Crystal; Space group; Theory; Result
YMnF5; C2/c; r2SCAN+U and HSE06; static dielectric constant ε0 8.4
CaMnF4; I4/mcm; DFT-HSE06; "electronic part of the relative permittivity (εel) 2.25; refractive index (RI) 1.50; Δn 0.000; below-gap reflectance 0.040; electronic polarizability αe 5.36 Å³ per formula unit"